{"compound": "ZnO", "system": "In_Zn–V_Zn, charge 0, spin 1/2, about C1 symmetry, nucleus: Zn with 4 O at 1.96 to 1.98 Å, 4.8 Å from the atom with the most spin", "method": "HSE06", "quadrupole coupling constant of ⁶⁷Zn [MHz]": -2.59, "EFG asymmetry parameter η": 0.64, "N↑ − N↓ in the atom's Voronoi cell [electrons]": 0.001, "p-orbital spin population in the atom's PAW sphere [electrons]": 0.001, "Nd↑ − Nd↓ in the atom's PAW sphere [electrons]": 0.001}
{"compound": "InGaZnO4", "space_group": "P2/m", "system": "Sn_Ga–F_i, Ga and Zn ordered in rows, charge +1, spin 1/2, about Cs symmetry, nucleus: Zn with 4 O at 1.96 to 1.99 Å, 3.53 Å from the atom with the most spin, mean of 2 alike", "method": "r2SCAN on HSE06 geometries", "quadrupole coupling constant of ⁶⁷Zn [MHz]": 8.33, "N↑ − N↓ in the atom's Voronoi cell [electrons]": 0.008}